{"compound": "silicon dioxide", "space_group": "Ibam", "method": "HISS", "calculated band gap [eV]": 8.72, "experimental value": "SiO2 (amorphous, fused silica): band gap 9.0 eV (298 K)"}